1. orthorhombic Ca2Cd2SbAsI2 [Fmm2], +3.6% shear strain between [001] and [100]: SevenNet-0 (machine-learned potential) strain energy per atom -1.732 meV atom⁻¹, shear stress τ 0.037 GPa
2. rhombohedral TlAlSSe [R3m], +2.25% biaxial strain in the (0001) plane: r²SCAN strain energy per atom 8.205 meV atom⁻¹, average in-plane stress (tensile positive) 2.589 GPa
3. hexagonal ZrRuC [P-62m], -2.4% biaxial strain in the (11-20) plane: PET-OMat-S (machine-learned potential) strain energy per atom 22.35 meV atom⁻¹, average in-plane stress (tensile positive) -11.71 GPa
4. rhombohedral LaBiAl2O6 [R32], +2% biaxial strain in the (0001) plane, other dimensions held: PBEsol strain energy per atom 12.43 meV atom⁻¹, average in-plane stress (tensile positive) 8.873 GPa